Simulation summary

[r2SCAN+rVV10] Ba6P2I3Cl (C2/m): plasma frequency = 2.83 eV, rms Fermi velocity ⟨v_F²⟩^(1/2) = 5.41 ×10⁵ m/s, product of resistivity and mean free path = 34.4 ×10⁻¹⁶ Ω m², ωp,min = 2.52 eV, largest intraband plasma frequency = 3.02 eV, resistivity–mean free path product along the best axis = 31.3 ×10⁻¹⁶ Ω m²
[DFT-r2SCAN] Ti5CrGa2 (P-4m2): plasma frequency = 1.80 eV, rms Fermi velocity ⟨v_F²⟩^(1/2) = 1.48 ×10⁵ m/s, product of resistivity and mean free path = 25.1 ×10⁻¹⁶ Ω m², ωp,min = 1.59 eV, largest intraband plasma frequency = 1.90 eV, resistivity–mean free path product along the best axis = 24.1 ×10⁻¹⁶ Ω m²
[DFT-r2SCAN] SrPt5Ge3 (Cmcm): plasma frequency = 3.13 eV, rms Fermi velocity ⟨v_F²⟩^(1/2) = 4.42 ×10⁵ m/s, product of resistivity and mean free path = 23.7 ×10⁻¹⁶ Ω m², ωp,min = 2.35 eV, largest intraband plasma frequency = 3.60 eV, resistivity–mean free path product along the best axis = 18.7 ×10⁻¹⁶ Ω m²
[DFT-r2SCAN] CaPt6Al12 (R-3m): plasma frequency = 1.77 eV, rms Fermi velocity ⟨v_F²⟩^(1/2) = 3.87 ×10⁵ m/s, product of resistivity and mean free path = 66.3 ×10⁻¹⁶ Ω m², ωp,min = 1.67 eV, largest intraband plasma frequency = 1.95 eV, resistivity–mean free path product along the best axis = 55.1 ×10⁻¹⁶ Ω m²
[DFT-r2SCAN] ZrPd2Cu (Pmmn): plasma frequency = 4.80 eV, rms Fermi velocity ⟨v_F²⟩^(1/2) = 6.09 ×10⁵ m/s, product of resistivity and mean free path = 13.5 ×10⁻¹⁶ Ω m², ωp,min = 3.63 eV, largest intraband plasma frequency = 5.32 eV, resistivity–mean free path product along the best axis = 11.1 ×10⁻¹⁶ Ω m²
[DFT-r2SCAN] Sr2Pt2Ga (Immm): plasma frequency = 3.92 eV, rms Fermi velocity ⟨v_F²⟩^(1/2) = 5.95 ×10⁵ m/s, product of resistivity and mean free path = 21.7 ×10⁻¹⁶ Ω m², ωp,min = 2.01 eV, largest intraband plasma frequency = 5.62 eV, resistivity–mean free path product along the best axis = 11.9 ×10⁻¹⁶ Ω m²
[DFT-r2SCAN] ScPtGaSi (Cmc21): plasma frequency = 3.77 eV, rms Fermi velocity ⟨v_F²⟩^(1/2) = 5.80 ×10⁵ m/s, product of resistivity and mean free path = 22.6 ×10⁻¹⁶ Ω m², ωp,min = 3.68 eV, largest intraband plasma frequency = 3.84 eV, resistivity–mean free path product along the best axis = 21.6 ×10⁻¹⁶ Ω m²
[DFT-r2SCAN] Zr5CS5 (C2/m): plasma frequency = 3.83 eV, rms Fermi velocity ⟨v_F²⟩^(1/2) = 6.02 ×10⁵ m/s, product of resistivity and mean free path = 22.3 ×10⁻¹⁶ Ω m², ωp,min = 1.33 eV, largest intraband plasma frequency = 6.24 eV, resistivity–mean free path product along the best axis = 9.20 ×10⁻¹⁶ Ω m²
[DFT-r2SCAN] Ca6LaZn2 (C2/m): plasma frequency = 2.14 eV, rms Fermi velocity ⟨v_F²⟩^(1/2) = 2.65 ×10⁵ m/s, product of resistivity and mean free path = 30.9 ×10⁻¹⁶ Ω m², ωp,min = 1.71 eV, largest intraband plasma frequency = 2.51 eV, resistivity–mean free path product along the best axis = 25.3 ×10⁻¹⁶ Ω m²
[r2SCAN+rVV10] Ta4MoS10 (Cm): plasma frequency = 1.40 eV, rms Fermi velocity ⟨v_F²⟩^(1/2) = 2.57 ×10⁵ m/s, product of resistivity and mean free path = 70.7 ×10⁻¹⁶ Ω m², ωp,min = 0.26 eV, largest intraband plasma frequency = 1.71 eV, resistivity–mean free path product along the best axis = 46.8 ×10⁻¹⁶ Ω m²
[DFT-r2SCAN] HfV4Ru5 (P4/mmm): plasma frequency = 3.72 eV, rms Fermi velocity ⟨v_F²⟩^(1/2) = 2.91 ×10⁵ m/s, product of resistivity and mean free path = 11.9 ×10⁻¹⁶ Ω m², ωp,min = 2.06 eV, largest intraband plasma frequency = 4.31 eV, resistivity–mean free path product along the best axis = 8.96 ×10⁻¹⁶ Ω m²
[DFT-r2SCAN] Mg3Rh2Au (Cmmm): plasma frequency = 4.98 eV, rms Fermi velocity ⟨v_F²⟩^(1/2) = 8.20 ×10⁵ m/s, product of resistivity and mean free path = 17.3 ×10⁻¹⁶ Ω m², ωp,min = 4.00 eV, largest intraband plasma frequency = 5.43 eV, resistivity–mean free path product along the best axis = 15.0 ×10⁻¹⁶ Ω m²